- chalcopyrite AgInSe2 (I-42d, #122), point defect v(In)^×, 32-atom cell, μ_i = μ_i(pure element): DFT-PBE formation energy 3.4 eV
- IrCoNiSi6 (Imm2, #44), point defect v(Si)^× (next to 1 Co, 1 Ir, 2 Ni and 6 Si), 36-atom cell, μ_i = μ_i(pure element): DFT-PBEsol formation energy 2.3 eV
- sulvanite-type Cu3TaSe4 (P-43m), neutral Ta vacancy, 32-atom cell, from the pure elements: DFT (LDA) (remark: doubtful: it includes the strain energy of another functional's geometry) formation energy 5.4 eV
- In2GaAlP4 (P-42m), neutral O interstitial, 32-atom cell, from the pure elements: MACE-MPA-0 (machine-learned potential) formation energy -2.2 eV
- Ga6P5As (P3m1, #156), point defect O(i)^×, 36-atom cell, μ_i = μ_i(pure element): DFT (LDA) (remark: doubtful: it includes the strain energy of another functional's geometry) formation energy -1.6 eV
- FeI2 (P-3m1), neutral Fe vacancy, 24-atom cell, I-rich: optB88-vdW (remark: doubtful: it includes the strain energy of another functional's geometry) formation energy -1.8 eV
- HfZr2Ti3N6 (P1, #1), point defect v(Ti)^× (site 1 of 3), 36-atom cell, μ_i = μ_i(pure element): SevenNet-0 (machine-learned potential) formation energy 3.3 eV
- hexagonal GaS, point defect S(Ga)^×, S-rich limit, 32-atom supercell: SevenNet-0 (machine-learned potential) (remark: doubtful: it includes the strain energy of another functional's geometry) formation energy 1.4 eV
- MgZnO2 (P3m1, #156), point defect v(O)^× (next to 4 Mg), 32-atom cell, μ_i = μ_i(pure element): DFT-PBE formation energy 6.1 eV
- Al2CS (R3m, #160), point defect v(S)^×, 28-atom supercell, -2% in-plane biaxial strain, (0001)-oriented in the ordered crystal's frame, pure-element reservoirs: DFT-PBEsol (remark: doubtful: it includes the strain energy of another functional's geometry) formation energy 3.1 eV
- Ta5NbN6 (Cm, #8), point defect v(Ta)^× (site 2 of 4), 24-atom cell, μ_i = μ_i(pure element): DFT-PBE formation energy 4.0 eV
- NbW2MoS8 (P-6m2, #187), point defect Nb(i)^×, 36-atom cell, μ_i = μ_i(pure element): PET-OMat-S (machine-learned potential) (remark: doubtful: it includes the strain energy of another functional's geometry) formation energy 1.4 eV
- TiNbB4 (P-3m1, #164), point defect v(Nb)^×, 54-atom cell, μ_i = μ_i(pure element): vdW-DF-cx (remark: doubtful: it includes the strain energy of another functional's geometry) formation energy 2.9 eV
- Li3Sb (Pm-3m, #221), point defect v(Li)^× (site 2 of 2), Li-rich limit, 32-atom supercell: revTPSS (remark: doubtful: it includes the strain energy of another functional's geometry) formation energy 1.1 eV
- GaScO3 (Cm, #8), point defect Ga(Sc)^× (6-fold site), 30-atom cell, μ_i = μ_i(pure element): DFT (r2SCAN) formation energy 4.6 eV
- defect chalcopyrite HgGa2Se4, point defect Se(Ga)^× (site 2 of 2), 35-atom cell, μ_i = μ_i(pure element): DFT (r2SCAN) formation energy 3.6 eV